With PET-OMat-S (machine-learned potential), we obtain for a neutral Rb vacancy (next to 4 S and 2 Se) in Rb3TaS2Se2 (Fmm2) (32-atom cell, from the pure elements) a defect formation energy of 2.44 eV.

Calculations on a neutral Ge vacancy (next to 3 Ge, 2 Si, 2 Ti and 3 V) in Ti3VGe4Si4 (C2) (36-atom cell, from the pure elements) with SOGGA11 (remark: doubtful: it includes the strain energy of another functional's geometry) yield a defect formation energy of 1.07 eV.

With r2SCAN, we obtain for the neutral Zn vacancy (V_Zn) in ZnNi2Se4 (zinc nickel selenide) (I41/amd) (28-atom cell, chemical potentials of the pure elements) a defect formation energy of 1.13 eV.

Calculations on the neutral S vacancy (V_S) (site 1 of 2) in Ge8S3Se5 (P1) (32-atom cell, chemical potentials of the pure elements) with r2SCAN+rVV10 yield a defect formation energy of 2.64 eV.

With optB88-vdW, we obtain for the neutral Ca vacancy (V_Ca) in Ba5Ca intermetallic (Amm2) (supercell size: 36 atoms, chemical potential limit: Ca-rich) (remark: doubtful: it includes the strain energy of another functional's geometry) a defect formation energy of 0.99 eV.

Calculations on a neutral Cl vacancy (site 3 of 3) in Ru2Cl5I (Amm2) (32-atom cell, from the pure elements) with r2SCAN+rVV10 yield a defect formation energy of 2.66 eV.

With PET-MAD-S 1.6 (machine-learned potential), we obtain for neutral Pt on the Ge site (Pt_Ge) (site 1 of 3) in Ca2Pt3AgGe4 (calcium platinum silver germanide) (P-4m2) (30-atom cell, chemical potentials of the pure elements) a defect formation energy of 0.31 eV.

With PBEsol, we obtain for neutral interstitial N (N_i) in VPt2Pd intermetallic (P4/mmm) (32-atom cell, chemical potentials of the pure elements) a defect formation energy of 1.51 eV.

Calculations on neutral interstitial H (H_i) in Zr5TaSi4 (zirconium tantalum silicide) (P4/m) (30-atom cell, chemical potentials of the pure elements) with PBEsol yield a defect formation energy of -1.02 eV.

Calculations on a neutral Pd-on-Zn antisite (14-fold site) in Pd4Zn2GaSn (P4/mmm) (32-atom cell, from the pure elements) with optPBE-vdW yield a defect formation energy of -0.48 eV.

With MACE-MPA-0+D3(BJ) (machine-learned potential), we obtain for the neutral Zn vacancy (V_Zn) (site 2 of 3) in ZnO (zinc oxide) (R3m) (supercell size: 24 atoms, chemical potential limit: O-rich) a defect formation energy of 1.98 eV.

With LDA, we obtain for the neutral Pd vacancy (Vac_Pd) in Ti3VPdSi3 (titanium vanadium palladium silicide) (Pm) (32-atom cell, chemical potentials of the pure elements) (remark: doubtful: it includes the strain energy of another functional's geometry) a defect formation energy of 2.26 eV.